DFT results

formula; space group; method; remark; Sn2Si2CGe3–Pb2Si2CGe3 mixing energy (Cm endmembers as reference) [meV/atom]
SnPbSi2CGe3; Cm; LAK; doubtful: it includes the strain energy of another functional's geometry; 22.84